DFT results

At the r2SCAN+rVV10 level, neodymium-doped ZrO<sub>2</sub> in the polar Pca2_1 phase, Nd on 6.25% of cation sites with compensating V_O on 1.56% of O sites ((111) film at +2% biaxial strain, one quasi-random Zr30Nd2O63 cell) shows a CN_eff(Nd) of 6.6, a mean interatomic distance from Nd to its bonded neighbors of 2.368 Å, a CN_eff(Zr) of 6.5, a mean interatomic distance from Zr to its bonded neighbors of 2.150 Å, a CN_eff(O) of 3.3 and a mean interatomic distance from O to its bonded neighbors of 2.157 Å.